Computed values

According to r2SCAN shifted to the HSE06 gap, Ba2ThPoO6 (space group #148) has a static refractive index n(0) of 2.14, an ε∞ of 4.59, a n(589 nm) of 2.21, a static electronic birefringence of 0.034, a Δn at 589 nm of 0.032 and an Abbe number of 23.
According to r2SCAN+rVV10 shifted to the HSE06 gap, Cs4CeAc3S8 (space group #166) has a static refractive index n(0) of 1.95, an ε∞ of 3.79, a n(589 nm) of 1.99, a static electronic birefringence of 0.054, a Δn at 589 nm of 0.061 and an Abbe number of 31.
According to r2SCAN+rVV10 shifted to the HSE06 gap, Cs4Rb3NaH8 (space group #166) has a static refractive index n(0) of 1.69, an ε∞ of 2.85, a n(589 nm) of 1.75, a static electronic birefringence of 0.003, a Δn at 589 nm of 0.003 and an Abbe number of 14.
According to r2SCAN shifted to the HSE06 gap, NaMgRhH6 (space group #216) has a static refractive index n(0) of 2.03, an ε∞ of 4.14, a n(589 nm) of 2.09, an Abbe number of 28, an energy at which direct absorption first reaches 1 per micrometre of 5.18 eV and a calculated blueshift of the absorption onset from the bandgap of 1.19 eV.
At the r2SCAN shifted to the HSE06 gap level, Cs3RhF7 (space group #127) shows a static refractive index n(0) of 1.60, an ε∞ of 2.55, a n(589 nm) of 1.62, a static electronic birefringence of 0.001, a Δn at 589 nm of 0.001 and an energy at which direct absorption first reaches 1 per micrometre of 4.84 eV.
According to r2SCAN+U+rVV10 shifted to the HSE06 gap, RbTlNiBr6 (space group #149) has a static refractive index n(0) of 1.96, an ε∞ of 3.83, a n(589 nm) of 2.08, a static electronic birefringence of 0.083, a Δn at 589 nm of 0.131 and an energy at which direct absorption first reaches 1 per micrometre of 2.79 eV.
According to r2SCAN shifted to the HSE06 gap, Bi2MgTiO6 (space group #146) has a static refractive index n(0) of 2.35, an ε∞ of 5.51, a n(589 nm) of 2.44, a static electronic birefringence of 0.088, a Δn at 589 nm of 0.109 and an Abbe number of 20.
According to r2SCAN+U shifted to the HSE06 gap, Mg2CrO4 (space group #15) has a static refractive index n(0) of 2.05, an ε∞ of 4.22, a n(589 nm) of 2.19, a static electronic birefringence of 0.308, a Δn at 589 nm of 0.432 and an energy at which direct absorption first reaches 1 per micrometre of 2.55 eV.
According to r2SCAN shifted to the HSE06 gap+SOC, K2Bi2SnS6 (space group #12) has a static refractive index n(0) of 2.68, an ε∞ of 7.19, a n(589 nm) of 3.12, a static electronic birefringence of 0.346, a Δn at 589 nm of 0.604 and an energy at which direct absorption first reaches 1 per micrometre of 2.19 eV.
At the r2SCAN+rVV10 shifted to the HSE06 gap level, Cs2AuHI6 (space group I4/mmm) shows a static refractive index n(0) of 2.39, an ε∞ of 5.70, a n(589 nm) of 2.99, a static electronic birefringence of 0.353, a Δn at 589 nm of 0.981 and an energy at which direct absorption first reaches 1 per micrometre of 1.65 eV.
At the r2SCAN+rVV10 shifted to the HSE06 gap level, RbK4CuO2Se (space group P4/mmm) shows a static refractive index n(0) of 1.75, an ε∞ of 3.07, a n(589 nm) of 1.82, a static electronic birefringence of 0.031, a Δn at 589 nm of 0.039 and an energy at which direct absorption first reaches 1 per micrometre of 3.02 eV.
According to r2SCAN+rVV10 shifted to the HSE06 gap, TlPbO2Br (space group #11) has a static refractive index n(0) of 2.32, an ε∞ of 5.39, a n(589 nm) of 2.65, a static electronic birefringence of 0.147, a Δn at 589 nm of 0.379 and an energy at which direct absorption first reaches 1 per micrometre of 2.11 eV.
At the r2SCAN shifted to the HSE06 gap level, Cd2SnGeP4 (space group I-4) shows a static refractive index n(0) of 3.17, an ε∞ of 10.1, a n(589 nm) of 3.77, a static electronic birefringence of 0.017, a Δn at 589 nm of 0.044 and an energy at which direct absorption first reaches 1 per micrometre of 1.55 eV.
At the r2SCAN shifted to the HSE06 gap level, Cu2ZrTe2Se (space group #12) shows a static refractive index n(0) of 3.46, an ε∞ of 12.0, a n(589 nm) of 3.86, a static electronic birefringence of 0.365, a Δn at 589 nm of 0.661 and an energy at which direct absorption first reaches 1 per micrometre of 0.90 eV.
At the r2SCAN+rVV10 shifted to the HSE06 gap level, FrCeTe2 (space group #166) shows a static refractive index n(0) of 2.28, an ε∞ of 5.21, a n(589 nm) of 2.43, a static electronic birefringence of 0.077, a Δn at 589 nm of 0.112 and an energy at which direct absorption first reaches 1 per micrometre of 3.40 eV.
At the r2SCAN+rVV10 shifted to the HSE06 gap level, SrAu2S2 (space group #141) shows a static refractive index n(0) of 2.58, an ε∞ of 6.65, a n(589 nm) of 2.81, a static electronic birefringence of 0.043, a Δn at 589 nm of 0.005 and an energy at which direct absorption first reaches 1 per micrometre of 2.46 eV.
At the r2SCAN+rVV10 shifted to the HSE06 gap level, MgAl2Te2Se2 (space group #5) shows a static refractive index n(0) of 2.42, an ε∞ of 5.86, a n(589 nm) of 2.57, a static electronic birefringence of 0.012, a Δn at 589 nm of 0.011 and an Abbe number of 12.
At the r2SCAN+U+rVV10 shifted to the HSE06 gap level, Mg3VI8 (space group #166) shows a static refractive index n(0) of 2.04, an ε∞ of 4.17, a n(589 nm) of 2.10, a static electronic birefringence of 0.044, a Δn at 589 nm of 0.051 and an Abbe number of 26.
At the r2SCAN+U shifted to the HSE06 gap level, MgCo4(P2O7)4 (space group #1) shows a static refractive index n(0) of 3.10, an ε∞ of 9.60, a n(589 nm) of 2.40, a static electronic birefringence of 1.714, a Δn at 589 nm of 0.469 and an energy at which direct absorption first reaches 1 per micrometre of 0.58 eV.
According to r2SCAN shifted to the HSE06 gap, Li10B14O25Br2 (space group #196) has a static refractive index n(0) of 1.65, an ε∞ of 2.72, a n(589 nm) of 1.66, an Abbe number of 82, an energy at which direct absorption first reaches 1 per micrometre of 8.09 eV and a calculated blueshift of the absorption onset from the bandgap of 0.20 eV.
At the r2SCAN shifted to the HSE06 gap level, K2InPuF8 (space group #119) shows a static refractive index n(0) of 1.53, an ε∞ of 2.34, a n(589 nm) of 1.55, a static electronic birefringence of 0.018, a Δn at 589 nm of 0.022 and an Abbe number of 41.
According to r2SCAN+rVV10 shifted to the HSE06 gap, Sr3In2Cl8 (space group #12) has a static refractive index n(0) of 1.73, an ε∞ of 3.00, a n(589 nm) of 1.78, a static electronic birefringence of 0.008, a Δn at 589 nm of 0.008 and an Abbe number of 23.
According to r2SCAN+rVV10 shifted to the HSE06 gap, TlPb8O4Br9 (space group #85) has a static refractive index n(0) of 2.25, an ε∞ of 5.05, a n(589 nm) of 2.36, a static electronic birefringence of 0.026, a Δn at 589 nm of 0.033 and an Abbe number of 16.
According to r2SCAN+U shifted to the HSE06 gap, Ba2TaVO6 (space group #139) has a static refractive index n(0) of 2.16, an ε∞ of 4.65, a n(589 nm) of 2.22, a static electronic birefringence of 0.033, a Δn at 589 nm of 0.038 and an energy at which direct absorption first reaches 1 per micrometre of 3.89 eV.